First-principles data

crystal & symmetry & system & functional & remark & result & measured \\
\hline
Sc3In2AlN6(100) surface & C2/m & slab thickness = 14.3 Å & PBEsol & - & ionization energy 4.02 eV & - \\
Ca2Sb(100) surface & I4/mmm & slab thickness = 9.4 Å & PBE & doubtful: it includes the strain energy of another functional's geometry & γ_surf 0.72 J/m^2 & - \\
Mn3Fe3Si2 & R3m & Al substituting for Si (next to 6 Fe and 2 Mn), 1 in 8 & PBE & doubtful & density of electronic states g(E) within roughly 0.4 eV on either side of the Fermi level 0.778 states/eV per atom; spin polarisation in the vicinity of the Fermi level 48.62 %; M_tot per cell 19.21 μB; largest atomic spin magnetic moment 2.415 μB & - \\
InGaAs2 & Cm & (010) surface, 4.1 Å film & r2SCAN+D3(BJ) & - & calculated minimum direct band gap 2.057 eV & Ga0.5In0.5As (alloy, F-43m): band gap 0.72 eV (polycrystal, 300 K, direct, n = 5e16 to 2.5e18 cm-3, photoconductivity) \\
ordered Zr0.5Ti0.5N(110) surface & P4/mmm & slab thickness = 11.1 Å & PBEsol & - & E_vac − EF 2.33 eV & - \\
B32 LiAl(110) surface & - & slab thickness = 8.9 Å & PBEsol & - & density of electronic states g(E) within roughly 0.2 eV on either side of the Fermi level 0.308 states/eV per atom & - \\
ordered Ga0.8Al0.2As & R3m & neutral Ga-site vacancy (site 3 of 4), calculated in a cell of 30 atoms & B3LYP & - & calculated maximum gap around the Fermi energy 0.532 eV; calculated ε(lowest unoccupied) − ε(highest occupied) 0.000 eV & Ga0.8Al0.2As (alloy, F-43m): band gap 1.76 eV (film, low temperature, -400 mV bias, photocurrent onset) \\
Ba3Zr2O7 & I4/mmm & - & WC & - & calculated maximum gap around the Fermi energy 3.134 eV; calculated ε(lowest unoccupied) − ε(highest occupied) 3.134 eV & - \\
WGeSi & I4mm & - & LDA & - & V/N 14.0 Å3/atom & - \\
ordered W0.5Mo0.5S1.75Se0.25 & Pm & - & LDA & doubtful & conduction-band effective mass 0.57 m0 & - \\
InSb3Se3Te3 & Pm & 2D form, 2-layer slab & PBE+D3(BJ) & - & cleavage energy Ecl 0.44 J/m^2 & - \\
delta-WN & - & substitutional P on the N site, 1 of 18 replaced & r²SCAN & doubtful: it includes the strain energy of another functional's geometry & substitutional energy 1.00 eV & - \\